Computed values

Q: What does r2SCAN meta-GGA give for CuGaSnS4(110) (space group No. 82) (a half-occupied layer of GaS2 termination above CuSnS2)?
A: The surface energy is 0.70 J/m².